[r²SCAN+rVV10] amorphous hafnium scandium silicon oxynitride (Hf₀.₇₅Sc₀.₂Si₀.₀₅O₀.₇₆N₀.₇₆) (remark: a learned potential made the glass; this method failed its lab check; its conductivities tend to be low): κ at 300 K in the Allen-Feldman model = 0.781 W/m·K, heat diffusivity at 300 K = 0.321 mm²/s
[r²SCAN+rVV10] amorphous silicon-carbon-hydrogen (31 at.% Si, 40 at.% C and 29 at.% H, density 1.736 g/cm³) (remark: a learned potential made the glass; this method failed its lab check; its conductivities tend to be low): κ at 300 K in the Allen-Feldman model = 0.579 W/m·K, heat diffusivity at 300 K = 0.384 mm²/s
[r²SCAN+rVV10] amorphous silicon-boron-hydrogen (44 at.% Si, 18 at.% B and 38 at.% H, density 1.761 g/cm³) (remark: a learned potential made the glass; the alloy has partly unmixed; this method failed its lab check; its conductivities tend to be low): κ at 300 K in the Allen-Feldman model = 0.449 W/m·K, heat diffusivity at 300 K = 0.265 mm²/s
[r²SCAN+rVV10] amorphous Si₀.₇₄Mg₀.₂P₀.₀₆O₁.₈₃ (remark: a learned potential made the glass; the cells have voids; this method failed its lab check; its conductivities tend to be low): κ at 300 K in the Allen-Feldman model = 0.924 W/m·K, heat diffusivity at 300 K = 0.514 mm²/s
[r²SCAN+rVV10] amorphous silicon-nitrogen-hydrogen (54 at.% Si, 12 at.% N and 34 at.% H, density 2.168 g/cm³) (remark: a learned potential made the glass; this method failed its lab check; its conductivities tend to be low): κ at 300 K in the Allen-Feldman model = 0.590 W/m·K, heat diffusivity at 300 K = 0.322 mm²/s
[r²SCAN+rVV10] amorphous Ti50Hf33Al17 oxide (remark: a learned potential made the glass; this method failed its lab check; its conductivities tend to be low): κ at 300 K in the Allen-Feldman model = 1.03 W/m·K, heat diffusivity at 300 K = 0.388 mm²/s
[r²SCAN+rVV10] amorphous Te₀.₆₃In₀.₁₇Sb₀.₁₂Se₀.₀₈ (remark: a learned potential made the glass; this method failed its lab check; its conductivities tend to be low): κ at 300 K in the Allen-Feldman model = 0.145 W/m·K, heat diffusivity at 300 K = 0.125 mm²/s
[r²SCAN+rVV10] amorphous Se₀.₆₂As₀.₃₁Ge₀.₀₇ (remark: a learned potential made the glass; this method failed its lab check; its conductivities tend to be low): κ at 300 K in the Allen-Feldman model = 0.144 W/m·K, heat diffusivity at 300 K = 0.110 mm²/s